| compound | system | method | remark | energy relative to the polar form [meV per 10-atom cell] |
|---|---|---|---|---|
| a CuInP2S6-type monolayer of CuInP2Se6 | at +1% biaxial strain, in a form with no polar shift, on the polar form's lattice | PBEsol | not checked against measurements | 82.76 |